DFT results

- solid Mo(C8H12Ge)(CO)3 (C8H12Ge has SMILES [CH2-][Ge]([CH3])([CH3])[c]1cc[cH-]c1), molecular crystal, space group P-1, 4 formula units per primitive cell: rev-vdW-DF2 mean Mo-C bond length 2.229 Å, mean Mo-Ge bond length 3.209 Å, shortest intermolecular O-H contact 2.42 Å, shortest intermolecular H-H contact 2.12 Å, shortest intermolecular O-C contact 3.02 Å, shortest intermolecular Mo-C contact 4.38 Å
- solid Mo(C11H11)(allyl)(CO)2 (C11H11 has SMILES Cc1ccc(C)[c-]2cccc12), molecular crystal, space group P21/c, 4 formula units per primitive cell: rev-vdW-DF2 mean Mo-C bond length 2.265 Å, shortest intermolecular C-H contact 2.51 Å, shortest intermolecular O-H contact 2.31 Å, shortest intermolecular C-C contact 3.36 Å
- solid Mo(C5H4tBu)2H2, molecular crystal, space group P-1, 2 formula units per primitive cell: rev-vdW-DF2 mean Mo-C bond length 2.299 Å, shortest intermolecular H-H contact 2.05 Å, shortest intermolecular C-H contact 2.79 Å, shortest intermolecular C-C contact 3.47 Å, shortest intermolecular Mo-C contact 4.25 Å
- solid Mo(C4H6)(C5H5)(allyl) (C4H6 has SMILES C=CC=C), molecular crystal, space group P21/c, 4 formula units per primitive cell: rev-vdW-DF2 mean Mo-C bond length 2.308 Å, shortest intermolecular C-H contact 2.63 Å, shortest intermolecular H-H contact 2.19 Å, shortest intermolecular C-C contact 3.45 Å